First-principles data

compound; space group; method; shear modulus [GPa]; Young's modulus E [GPa]
IrZr₃; I4̄2m; r2SCAN; 28; 78
GaNi₄Ge₃; Pmc2₁; r2SCAN; 69; 179